Computed values

[DD-PBE0 on HSE06 geometries] HfZrO4 in Pc, Y on Zr's site next to interstitial H, polar orthorhombic phase, Hf and Zr in alternate (001) planes, charge -1, spin 1/2, about C1 symmetry, nucleus: Zr with 7 O at 2.11 to 2.28 Å and 1 H at 2.50 Å, with the most spin (remark: not checked against measurements; this charge is never the stable one): quadrupole coupling eQVzz/h of ⁹¹Zr = 28.8 MHz
[DD-PBE0 on HSE06 geometries] monoclinic ZrO2, Zr-site Nb complexed with Zr-site Si (Nb_Zr–Si_Zr), charge 0, spin 1/2, about C1 symmetry, nucleus: Zr with 7 O at 2.03 to 2.36 Å, 3.5 Å from the atom with the most spin (remark: not checked against measurements): quadrupole coupling eQVzz/h of ⁹¹Zr = -52.0 MHz